Compound; Space group; Functional; Remark; Result
VAsO5 (vanadyl arsenate); P4/nmm, tetragonal; rVV10; doubtful: two programs disagree under rVV10; effective mass of electrons 1.42 m0
intermetallic ZnAl; R-3m, rhombohedral; BEEF-vdW; -; volume 16.0 Å³ per atom